HSE06 predicts that Ca4Ga7AlO16 in Pm has a calculated lowest direct bandgap of 5.35 eV and a calculated band gap with SOC of 5.28 eV.
r2SCAN+rVV10 predicts that rutile magnesium difluoride in P42/mnm has an E_form of -3.87 eV/atom. When it is measured, the formation enthalpy is -1124 kJ/mol, or -3.883 eV/atom (rutile).